crystal	space group	system	theory	remark	result
PtPdCd4	No. 123	-	DFT-PBEsol	-	density of states N(E) averaged over approximately EF ± 0.2 eV 0.300 states/eV per atom
Pt2Al	Pnma	-	DFT-HSE06	-	density of states N(E) averaged over approximately EF ± 0.4 eV 0.265 states/eV per atom
TaSn2S2Se4	No. 12	[010], [100] shear strain component = +1.5%	r2SCAN+D3(BJ)	-	density of states N(E) averaged over approximately EF ± 0.2 eV 0.184 states/eV per atom; E_strained − E_unstrained 0.356 meV per atom; τ 0.310 GPa
Rb2ZnH4	No. 139	-	DFT-PBEsol	without LO-TO splitting	highest-frequency Γ mode without LO–TO splitting 1097 cm-1
AuCuZn2	No. 59	-2.4% equibiaxial strain in (001)	PET-OMat-S (machine-learned potential)	-	E_strained − E_unstrained 5.880 meV per atom; average in-plane normal stress (+ tensile, − compressive) -2.793 GPa
Zr2Ti2CN3	No. 160	[0001] axis strained uniaxially by +2.4%	DFT-r2SCAN	-	average Poisson strain -0.591 %
CsInTlBi	No. 160	in the unit cell of CsLiTlBi	DFT-HSE06	-	theoretical Eg 0.37 eV
CCdTS (Cu2CdSnS4)	No. 1	-	MACE-MPA-0 (machine-learned potential)	-	energy difference ΔE with respect to the I-42m ordered configuration 73.22 meV per atom
TaRhNi2	No. 123	-	DFT (LDA)	doubtful: it includes the strain energy of another functional's geometry	formation energy from the elements -0.46 eV per atom
bismuth oxysulphide (Bi2O2S)	No. 58	at 6 gigapascals	DFT-HSE06	-	cell volume per atom 16.5 Å³/atom
carbon dioxide (CO2)	No. 225	-	DFT-r2SCAN	-	density of states N(E) averaged over approximately EF ± 0.4 eV 0.624 states/eV per atom
BNH2	No. 96	at 2 gigapascals	rVV10	-	electron band mass 1.31 m0
TiVGe	No. 139	-	SevenNet-l3i5 (machine-learned potential)	-	formation energy from the elements -0.55 eV per atom
Nb2ZrSeTe5	No. 156	ε_biax = +2.4% in the (0001) plane, all other strains zero	rev-vdW-DF2	-	theoretical Eg 0.00 eV
CoPt6Sn	No. 123	-	DFT-r2SCAN	-	magnetic moment per atom 0.47 μB per atom
CoCrS2Br2	-	atomically thin sheet, uniaxially strained by +2% along a shortest lattice vector	DFT-HSE06	-	valence band maximum below the vacuum level 6.64 eV
Ge2SnC2	No. 46	-	TM	-	theoretical Eg 0.00 eV
C2N4O4S3	No. 15	-	PBEsol+D3	-	theoretical Eg 1.90 eV
KBa2O6Br	No. 148	-	revTPSS	-	strong-absorption edge at α = 10 × 10⁴ cm⁻¹ 3.842 eV; power reflection coefficient at 589 nm 12.04 %; refractive index n (λ = 589 nm) 2.062; imaginary refractive index (589 nm) 0.000; refractive index n (λ = 193 nm) 2.492; imaginary refractive index (193 nm) 0.437
TiTa4Re5	No. 123	-	PET-OMat-S (machine-learned potential)	-	lowest optical phonon frequency at Γ (imaginary shown as negative) 51.88 cm-1
anticotunnite lithia	-	at 8 gigapascals	MVS	-	hole effective mass (harmonic mean over directions) 1.519 m0
RuNiCu5Al	No. 25	-	DFT-r2SCAN	-	formation energy from the elements -0.01 eV per atom
Nb4Co3Ni3Cu2	No. 6	in the unit cell of Nb4Co3Ni3Al2	DFT-HSE06	-	theoretical Eg 0.00 eV
SnMoS4	Pmma	-	WC	doubtful: the cell's symmetry or starting geometry may have kept it from a lower structure	density of states N(E) averaged over approximately EF ± 0.4 eV 0.364 states/eV per atom
C2H6Cd	No. 14	-	HSE06+D3(BJ)	without LO-TO splitting	highest-frequency Γ mode without LO–TO splitting 3148 cm-1
KLiMnCl6	No. 149	-	DFT-HSE06	-	theoretical Eg 2.43 eV
AsSeBr	P3m1	-	r2SCAN+D3(BJ)	-	crystal density 5.039 g/cm3; average nearest-neighbor distance 2.675 angstrom; unit-cell parameter a 3.761 angstrom; c-axis lattice parameter 6.290 angstrom; ⟨dNN⟩ (As site, 6-fold coordination) 2.714 angstrom
PtZn2Ge	P63/mmc	-	DFT-r2SCAN	-	density of states N(E) averaged over approximately EF ± 0.2 eV 0.168 states/eV per atom
SrY2Cl8	No. 123	-	DFT-HSE06	-	electron band mass 0.93 m0
HfZr3Pb2As2	No. 187	-	DFT-r2SCAN	-	crystal density 9.269 g/cm3; average nearest-neighbor distance 2.756 angstrom; unit-cell parameter a 3.841 angstrom; c-axis lattice parameter 28.51 angstrom
Y2Si2O7	Fd-3m	+0.5% uniaxial strain along [110]	SCAN	doubtful	hole effective mass (harmonic mean over directions) 1.494 m0
Ni5SnP	No. 123	-	DFT (LDA)	-	cell volume per atom 11.7 Å³/atom